Calculated properties

We ran rev-vdW-DF2 on *IrCl(CO)₃ → *IrCl(CO)₂ + *CO on IrAl(110) (Al/Ir-terminated, Ir precoverage 15.6 nm⁻²) (lateral cell area: 1.02 nm²) (remark: this method missed its lab check on clean surfaces' barriers; it may split as it lands; the barrier may be far too high, as the path may not begin at the reactant's lowest pose) and found that its activation energy from the adsorbed reactant is 0.63 eV. We ran r2SCAN+rVV10//rev-vdW-DF2 on the reaction Ru(chd)(CO)3* → Ru(CO)3* + chd* on Al-terminated RuAl(100) precovered with 6.2 CH3 per nm² (1.61 nm² cell, chd: 1,3-cyclohexadiene) (remark: the same calculation in rev-vdW-DF2 missed its lab check on clean surfaces' barriers; DFT didn't follow the whole path) and found that its activation energy from the adsorbed reactant is 1.11 eV and its transition-state energy relative to the gas-phase reactant is 0.21 eV. We ran RPBE//rev-vdW-DF2 on the reaction Mo(CH2CHCH2)Cp(CO)2* → Mo(CH2CCH2)Cp(CO)2* + H* on Mo(321) precovered with 1.8 CH2CHCH2 per nm² (lateral cell area: 1.67 nm²) (remark: the layer rearranges into a higher form than its reference, and a lower one may exist; an adsorbate's ring lies on the surface, and has nearly left its metal; the search may have missed a lower arrangement of the layer) and found that its activation energy from the adsorbed reactant is 1.04 eV. When the reaction Ti(CH3)2Cp2* → Ti(cyclo[CCHCHCHCH])(CH3)2(Cp)* + H* on Si/Ti-terminated Ti5Si3(0001) is calculated with rev-vdW-DF2 (remark: this method missed its lab check; the program warned about an electronic state; the barrier may be too low, as DFT didn't follow the whole path), the activation energy from the adsorbed reactant is 0.46 eV and the transition-state energy relative to the gas-phase reactant is -1.36 eV. When Al(CH₃)Cl(ads) → Al(CH₃)(ads) + Cl(ads) on Al/Cu-terminated η2-CuAl(001) in the b < c < a axis setting is calculated with optB88-vdW//rev-vdW-DF2 (remark: the same calculation in rev-vdW-DF2 missed its lab check), the activation energy from the adsorbed reactant is 0.52 eV. When the reaction Si3H8* → SiH3SiH2SiH2* + H* on Ni/Si-terminated NiSi(111) precovered with 1.9 acac per nm² (1.54 nm² cell, acac: acetylacetonate) is calculated with optB88-vdW//rev-vdW-DF2 (remark: the same calculation in rev-vdW-DF2 missed its lab check on clean surfaces' barriers; an adsorbed state may be short-lived), the activation energy from the adsorbed reactant is 0.41 eV. We ran r2SCAN+rVV10//rev-vdW-DF2 on the reaction CoCp(CO)2* → Co(CO)2* + (Cp)* on Co/Si-terminated CoSi(100) precovered with 5.1 I per nm² (lateral cell area: 1.56 nm²) (remark: the same calculation in rev-vdW-DF2 missed its lab check on clean surfaces' barriers; DFT didn't follow the whole path; the slab's lower magnetic state isn't used) and found that its activation energy from the adsorbed reactant is 1.63 eV and its transition-state energy relative to the gas-phase reactant is 0.96 eV. When the surface reaction cyclo[CH₂CH₂CH₂CH₂CH]* → cyclo[CH₂CH₂CH₂CHCH]* + H* over the Al-terminated (101̄1) plane of Ni₂Al₃ is calculated with RPBE//rev-vdW-DF2, the activation energy from the adsorbed reactant is 1.09 eV. When the reaction Hf(N(CH3)2)2CpN* → Hf(N(CH3)2)2(Cp)* + N* on Hf/N-terminated HfN(100) is calculated with optB88-vdW//rev-vdW-DF2 (remark: the same calculation in rev-vdW-DF2 missed its lab check; only an estimate, as no saddle converged), the activation energy from the adsorbed reactant is 2.27 eV. When the HCOOH* → CHOH* + O* step on the (101̄5) facet of Ru precovered with 1.2 DMPD per nm² (1.69 nm² cell, dmpd: 2,4-dimethylpentadienyl) is calculated with r2SCAN+rVV10//rev-vdW-DF2 (remark: the same calculation in rev-vdW-DF2 missed its lab check on clean surfaces' barriers), the activation energy from the adsorbed reactant is 0.90 eV and the transition-state energy relative to the separately adsorbed products is 1.68 eV. We ran rev-vdW-DF2 on acetylacetonate release SiCl₃OC(CH₃)(CHC(CH₃)(O))* → acac* + SiCl₃* on mixed Co/Si-terminated CoSi₂(110) (acac: acetylacetonate) (remark: this method missed its lab check; a lower, chelated state may have been missed; only an estimate, as no saddle converged) and found that its activation energy from the adsorbed reactant is 0.52 eV. We ran RPBE//rev-vdW-DF2 on the reaction NH2* → NH* + H* on Al-terminated D023-ZrAl3(110) and found that its activation energy from the adsorbed reactant is 1.53 eV. We ran rev-vdW-DF2 on the reaction Al(CH3)2(Cp)* → Al(CH3)(Cp)* + CH3* on Al-terminated θ-CuAl2(001) (remark: this method missed its lab check; an adsorbate's ring lies on the surface, and has nearly left its metal) and found that its activation energy from the adsorbed reactant is 0.16 eV. We ran optB88-vdW//rev-vdW-DF2 on the elementary step Al(CH₃)₂Cl* → Al(CH₃)₂* + Cl* on NiAl(110) (Al/Ni termination, CH₂CHCH₂ precoverage 3.2 nm⁻²) (lateral cell area: 0.94 nm²) (remark: the same calculation in rev-vdW-DF2 missed its lab check on clean surfaces' barriers; the saddle has no imaginary mode on a rigid slab) and found that its activation energy from the adsorbed reactant is 0.53 eV, its transition-state energy relative to the gas-phase reactant is -0.62 eV and its ΔETS relative to the clean surface (gas-phase reference for both) is 0.33 eV. When CH₃CH(CH₃)OH* dissociation to CH₃CH(CH₃)O* + H* on CH₂CHCH₂/Ir(111) with 2.9 CH₂CHCH₂ species/nm² (lateral cell area: 1.03 nm²) is calculated with r2SCAN+rVV10//rev-vdW-DF2 (remark: the same calculation in rev-vdW-DF2 missed its lab check on clean surfaces' barriers; the layer rearranges into a higher form than its reference, and a lower one may exist), the activation energy from the adsorbed reactant is 0.55 eV. When the reaction MoO2Br2* → MoOBr2* + O* on Si-terminated tetragonal MoSi2(112) precovered with 6.5 CH3 per nm² (1.24 nm² cell) is calculated with optB88-vdW//rev-vdW-DF2 (remark: the same calculation in rev-vdW-DF2 missed its lab check on clean surfaces' barriers; the surface itself rearranges; the layer rearranges into a higher form than its reference, and a lower one may exist; it may split as it lands; the layer has a lower arrangement that the search missed; the saddle has no imaginary mode on a rigid slab; may include a further rebuilding of the surface), the activation energy from the adsorbed reactant is 0.39 eV.